DFT results

Calculations on Cl migration by the interstitial mechanism in NiSi in Pnma (at rest Cl takes a site of Si and pushes that atom out, at the highest saddle for diffusion along [100], Cl next to 2 Ni and 2 Si, host Si displaced off the lattice sites) with r2SCAN meta-GGA yield a shortest chlorine-nickel distance of 2.03 Å, a shortest chlorine-silicon distance of 2.12 Å, an off-center displacement of Cl from the vacancy at the nearest ideal Si site of 1.29 Å and a Cl jump distance of 2.27 Å.